crystal  case  functional  remark  result
Nb(CH3)3Cl2* dissociation to Nb(CH3)3Cl* + Cl* over Si-precovered, Si-terminated NbSi2(10-12) (13.7 adatoms/nm²)  lateral cell area: 1.53 nm²  harmonic transition-state theory on rev-vdW-DF2  this method missed its lab check on clean surfaces' barriers; the layer has a lower arrangement that the search missed; the barrier may be too high, as the path starts above the reactants' lowest state; may be too fast, as any rise to the separated fragments isn't counted  log10 of the reactive sticking probability at 300 °C -6.0
reaction Ru(acac)2(CO)2* → Ru(acac)2(CO)* + CO* on Ru(10-15) precovered with 5.9 CO per nm²  1.69 nm² cell, acac: acetylacetonate  harmonic transition-state theory on RPBE//rev-vdW-DF2  any barrier to entering the layer is left out; may be too fast, as any rise to the separated fragments isn't counted  decadic logarithm of the reactive sticking coefficient at 300 °C in the absence of blocking by the layer -28.5
the reaction H2* → 2 H* on Rh(211) precovered with 7.5 O per nm²  1.07 nm² cell  harmonic transition-state theory on optB88-vdW//rev-vdW-DF2  the same calculation in rev-vdW-DF2 missed its lab check on clean surfaces' barriers; any barrier to entering the layer is left out  decadic logarithm of the reactive sticking coefficient at 300 °C in the absence of blocking by the layer -0.4
decomposition of adsorbed SiHI3 to adsorbed SiHI2 and adsorbed I on silicon-terminated HfSi(210) (indexed with b < c < a)  -  harmonic transition-state theory on rev-vdW-DF2  this method missed its lab check on barriers; it probably has a faster way to split; further bonds break past the saddle  log10 of the reactive sticking probability at 300 °C 0.0
splitting of surface-bound SiH4 into adsorbed SiH3 and one hydrogen adatom on the silicon-terminated (112) face of tetragonal MoSi2 precovered with 6.5 bromine atoms per square nanometer  lateral cell area: 1.24 nm²  harmonic transition-state theory on optB88-vdW//rev-vdW-DF2  the same calculation in rev-vdW-DF2 missed its lab check on clean surfaces' barriers; the layer has a lower arrangement that the search missed; the surface itself rearranges; the layer rearranges into a higher form than its reference, and a lower one may exist  decadic logarithm of the reactive sticking coefficient at 300 °C in the absence of blocking by the layer -6.6
splitting of surface-bound CH3CH2OH into surface-bound CH2CH2OH and H on the molybdenum (110) surface already carrying 2.3 cyclopentadienyl ligands per square nanometer  lateral cell area: 1.75 nm²  harmonic transition-state theory on rev-vdW-DF2  this method missed its lab check on clean surfaces' barriers; any barrier to entering the layer is left out  decadic logarithm of the reactive sticking coefficient at 300 °C in the absence of blocking by the layer -4.0
Si2H6(ads) → SiH3SiH2(ads) + H(ads) on tetragonal WSi2(112) (Si termination, Si precoverage 14.5 nm⁻²)  lateral cell area: 1.24 nm²  harmonic transition-state theory on optB88-vdW//rev-vdW-DF2  the same calculation in rev-vdW-DF2 missed its lab check on clean surfaces' barriers; the surface itself rearranges; the layer rearranges into a lower form than its reference; the search may have missed a lower arrangement of the layer  log10 of the reactive sticking probability at 300 °C -0.3
reaction Co(acac)2* → Co(CH3C(O)CHC(CH2)O)(acac)* + H* on Co/Si-terminated CoSi(100) precovered with 3.8 I per nm²  1.56 nm² cell, acac: acetylacetonate  harmonic transition-state theory on rev-vdW-DF2  this method missed its lab check on clean surfaces' barriers; the barrier may be too high, as the path starts above the reactants' lowest state; the search may have missed a lower arrangement of the layer; may be too fast, as any rise to the separated fragments isn't counted  decadic logarithm of the reactive sticking coefficient at 300 °C in the absence of blocking by the layer -0.7